Calculations on the reaction Si-N + HF → Si-F + H-N of one molecule with one Si-N bond in hydrogenated amorphous silicon carbonitride (SiCN:H) with 21% H (modelled as Si46N32C26H28) (at one 1.77 Å bond picked for a low transition state, with the attacked Si bonded to 1 H and 3 N, and the leaving N to 3 Si at angles of 113° and 116° to the bond, at the transition state) with r2SCAN+rVV10 (remark: the glass is a bond-switching model) yield a Bader charge of the attacked Si of 2.98 e, a Bader charge of the leaving N of -2.12 e, a Bader charge of the molecule's F of -0.82 e and a Bader charge of the transferred H of 0.55 e.

Calculations on vacancy-compensated La-doped Pca2₁ HfO2, La on 6.25% of cation sites and vacancies on 1.56% of O sites ((001) film, -1% biaxial strain, Hf30La2O63 SQS cell, single domain, axis 1 = long axis, axis 3 ∥ P (fluorite reference)) with DFT-LDA (remark: not checked against measurements) yield an elastic constant C44 of 92 GPa, an elastic constant C55 of 93 GPa and an elastic constant C66 of 130 GPa.

With r2SCAN-D4/SMD//B3LYP-D4, we obtain for neutral aqueous hydrolysis of Si(OH)3–OSi(OH)3 (a cluster mimicking SiO2) at the Si–O bond (1 further explicit water, in pure water, associative path) (remark: this method missed its lab check) a Gibbs energy of the reactant complex relative to the separated reactants (25 °C) of -2.6 kJ/mol, a Gibbs energy of the first transition state relative to the separated reactants (Si-O forms, 25 °C) of 55.7 kJ/mol, a Gibbs energy of the intermediate relative to the separated reactants (adduct, 25 °C) of 53.9 kJ/mol, a Gibbs energy of the second transition state relative to the separated reactants (Si-O breaks and 2 H transfers, 25 °C) of 95.8 kJ/mol and a Gibbs energy of the product complex relative to the separated reactants (25 °C) of 13.3 kJ/mol.

Calculations on an individual Ru atom on the (111) surface of Ni with r2SCAN+rVV10 (remark: this method missed its lab check on metal adatoms) yield an adsorption energy from the free atom (negative if bound) of -4.623 eV.

Calculations on a free pair of neutral palladium and silver atoms (interaction energy as a fraction of the bare internuclear repulsion, lowest state identified) with scalar-relativistic r2SCAN (remark: not checked against measurements) yield a screening function (0.35 Å apart) of 0.0954, a screening function (0.4 Å apart) of 0.0748, a screening function (0.45 Å apart) of 0.0603, a screening function (0.5 Å apart) of 0.0496, a screening function (0.6 Å apart) of 0.0340 and a screening function (0.7 Å apart) of 0.0227.

With rev-vdW-DF2//r2SCAN+rVV10, we obtain for the reaction O-H* + MoO2Cl2 → O-MoO2Cl* + HCl at a full inhibitor layer of acetylacetone (enol) (bound by Hacac + OH* → C5H7O2* + H2O; 3.3 per nm²), less one molecule per cell, on amorphous HfO2 with 6.7 OH/nm² (1.19 nm² supercell) (remark: not checked against measurements; one patch of a glass that a learned potential made) a reaction energy (from the separated reactants to the separated products) of -0.08 eV.

With ωB97M-V/SMD//B3LYP-D4, we obtain for the aqueous cleavage of the Si-N bond of Si(NH2)3-NH2 (a cluster model of silicon nitride) by acid hydrolysis with H3O⁺ (3 further explicit waters, etchant at 1 mol/L, associative path) (remark: this method missed its lab check; the change with temperature is unreliable; ωB97M-V's Si-N barriers are far below those from measured etch rates) a Gibbs energy barrier at 80 °C (largest rise from the reactants or any minimum reached first) of 37.9 kJ/mol, a log10 of the Eyring rate per bond in s⁻¹ (80 °C, 1 mol/L of etchant) of 7.3, a Gibbs energy barrier at 160 °C (largest rise from the reactants or any minimum reached first) of 36.6 kJ/mol and a log10 of the Eyring rate per bond in s⁻¹ (160 °C, 1 mol/L of etchant) of 8.5.

With r2SCAN-D4//ωB97X-D3(BJ), we obtain for the reaction CrO2Cl(NH2)(g) + e⁻ → CrO2(NH2)(g) + Cl⁻(g) (remark: not checked against measurements; the double hybrid and the other functionals disagree) a thermochemical threshold energy at 0 K of -0.09 eV.

Calculations on the reaction Ru(CH2CHCHCH2)(PhEt)* → Ru(CH2CHCHCH)(PhEt)* + H* on Ru(0001) precovered with 0.6 PhEt per nm² (1.59 nm² cell, PhEt: ethylbenzene) with harmonic transition-state theory on optB88-vdW//rev-vdW-DF2 (remark: the same calculation in rev-vdW-DF2 missed its lab check on clean surfaces' barriers; may be too fast, as any rise to the separated fragments isn't counted) yield a log10 of the forward rate constant in s⁻¹ (200 °C) of 10.6, a log10 of the forward rate constant in s⁻¹ (300 °C) of 11.1, a log10 of the forward rate constant in s⁻¹ (400 °C) of 11.4 and a log10 of the reaction probability per collision from the gas (300 °C, if the layer doesn't block it) of 0.0.

With CCSD(T)//PBE0-D3(BJ), we obtain for the gas-phase reaction [InCl2I]2 → 2 InCl2I a dissociation enthalpy at 298 K of 123.7 kJ/mol.

With RPBE, we obtain for strontium titanate in Pm-3m (cubic perovskite structure, in tension along [110], other stresses relaxed) (remark: in r2SCAN the structure is unstable, or nearly so, even before it's strained) a true tensile stress (at 30% tensile strain) of 43.5 GPa, a true tensile stress (at 32.5% tensile strain) of 44.6 GPa, a true tensile stress (at 35% tensile strain) of 45.6 GPa, a true tensile stress (at 37.5% tensile strain) of 45.9 GPa, a true tensile stress (at 40% tensile strain) of 46.0 GPa and a true tensile stress (at 42.5% tensile strain) of 45.9 GPa.

With ωB97M-V//ωB97X-D3(BJ), we obtain for the gas-phase dissociative ionization e⁻ + LiI → Li + I⁺ + 2 e⁻ (remark: not checked against measurements) a thermochemical threshold energy at 0 K of 13.81 eV.

Calculations on the reaction OSiO* → SiO* + O* on Ir(111) with optB88-vdW//rev-vdW-DF2 (remark: not checked against measurements) yield a reaction energy (each species adsorbed separately) of 0.23 eV.

With DD-PBE0, we obtain for Cl_O in amorphous In-Ga-Zn-O (In:Ga:Zn = 2:1:1) (O position with first-shell In at 2.02, 2.06, 2.12 Å in the undefected host, EF at the CB minimum, (1/2)Cl2 and (1/2)O2 as energy references) (remark: a learned potential made the glass; not checked against measurements; one site in one model; the ion has left its site, so it's more like an interstitial near a neutral vacancy) a formation energy (charge -1) of 2.31 eV.

With DD-PBE0 on HSE06 geometries, we obtain for interstitial oxygen in C-type yttrium oxide (charge -1, spin 1/2, about C1 symmetry, nucleus: Y with 6 O at 2.24 to 2.30 Å, 4.21 Å from the atom with the most spin) (remark: this charge is never the stable one) a net spin on the atom (in its Voronoi cell) of 0.003 electrons.

With r²SCAN, we obtain for an O atom (bonded to 2 In and 1 Ga; 2.92 Å from the defect) at interstitial H (charge -1; as H on metal; nearest metals Ga at 1.6 Å, Zn at 2.0 Å, Ga at 2.7 Å, Ga at 2.8 Å and Zn at 3.0 Å) in amorphous InGaZnO4 quenched at 3 K/ps (remark: not checked against measurements; a learned potential made the glass; usually not the lowest form at this charge; without the cell's charged background, about 0.2 eV higher per unit of positive charge; with the core hole its sign may differ) an initial-state O 1s binding-energy shift (relative to its element's mean in the defect-free film) of -0.18 eV and an initial-state O 1s binding-energy shift (relative to the same atom without the defect) of -0.06 eV.